{"formula": "rhombohedral ordered Cd0.5Hg0.5S", "sg": "R3m", "case": "+0.5% uniaxial strain along [11-20]", "xc": "WC", "lowest optical phonon at the zone centre (negative if imaginary) [cm⁻¹]": 31.83}
{"formula": "GeSi2O6", "sg": "C2", "case": "-1.2% uniaxial strain along [001]", "xc": "GGA-PBE", "electron effective mass [m_e]": 0.54}
{"formula": "YScAl2O6", "sg": "Imm2", "xc": "mBJ", "hole mass (harmonic mean over directions) [m_e]": 1.450}
{"formula": "In6Se5S", "case": "isolated sheet, +1% uniaxial strain along a shortest lattice vector", "xc": "GGA-PBEsol", "computed band gap [eV]": 1.60}
{"formula": "Zn6SeTe5", "sg": "Cm", "xc": "GGA-PBEsol", "hole mass (harmonic mean over directions) [m_e]": 0.187, "shear modulus (Hill average) [GPa]": 24.71, "Young's modulus (Hill average) [GPa]": 64.09, "Poisson's ratio (Hill average)": 0.297, "longitudinal speed of sound in a polycrystal [km/s]": 3.876}
{"formula": "trigonal In3AlGa2P6", "sg": "P31m", "xc": "PBE+D4", "volume [Å³/atom]": 22.9}
{"formula": "L11 NiCu", "sg": "R-3m", "case": "-3.6% biaxial strain in the (0001) plane", "xc": "EAM (force field)", "volume [Å³/atom]": 10.7}
{"formula": "Pr2MgSnO6", "sg": "P4/mmm", "case": "at 2.5 GPa", "xc": "GGA-PBEsol", "magnetic moment [μB/atom]": 0.40}
{"formula": "monoclinic InAl2AsP2", "sg": "Cm", "xc": "GGA-PBE", "longitudinal speed of sound in a polycrystal [km/s]": 5.805, "transverse speed of sound in a polycrystal [km/s]": 3.287, "elastic Debye temperature [K]": 380.4}
{"formula": "PbAl2HfO6", "sg": "Imm2", "case": "-3% biaxial strain in the (010) plane", "xc": "GGA-PBE", "hole mass (harmonic mean over directions) [m_e]": 1.345, "mean in-plane stress, positive in tension [GPa]": -9.273}
{"formula": "hexagonal GaP", "sg": "P-6m2", "xc": "GGA-PBE", "longitudinal speed of sound in a polycrystal [km/s]": 4.757, "transverse speed of sound in a polycrystal [km/s]": 2.401, "elastic Debye temperature [K]": 305.1, "observed": "GaP (F-43m): longitudinal speed of sound = 6.32 km/s (298 K), transverse speed of sound = 3.75 km/s; GaP (zincblende, F-43m): Debye temperature = 445 K"}
{"formula": "AlN", "case": "-1.6% biaxial strain in the (0001) plane", "xc": "LDA", "lattice constant a [Å]": 3.045, "lattice constant c [Å]": 5.001, "density [g/cm³]": 3.390, "mean distance to the nearest neighbour [Å]": 1.862, "shortest distance from Al to its first shell of neighbours [Å]": 1.862, "longest distance from Al to its first shell of neighbours [Å]": 1.886, "observed": "unstrained AlN (P63mc): density = 3.23 g/cm³ (typical polycrystalline ceramic); unstrained AlN (wurtzite, P63mc): a = 3.11, c = 4.97 Å"}
{"formula": "cubic MnSi", "sg": "P213", "case": "on the lattice of RhSi", "xc": "GGA-PBE", "mean distance to the nearest neighbour [Å]": 2.385, "mean distance from the Mn site to its 7 nearest neighbours [Å]": 2.533}
{"formula": "trigonal ZrSe2", "sg": "P-3m1", "xc": "LDA", "remark": "without LO-TO splitting", "highest zone-center phonon [cm-1]": 250}
{"formula": "trigonal AlBNAs", "sg": "P3m1", "xc": "LDA", "elastic constant C13 [GPa]": 49.89, "elastic constant C33 [GPa]": 358.0, "elastic constant C44 [GPa]": 73.10, "Poisson's ratio (Hill average)": 0.217, "longitudinal speed of sound in a polycrystal [km/s]": 8.285, "transverse speed of sound in a polycrystal [km/s]": 4.980}
{"formula": "tetragonal ordered K0.5Na0.5TaSe3", "sg": "P4/mmm", "xc": "r²SCAN", "formation energy [eV/atom]": -0.84}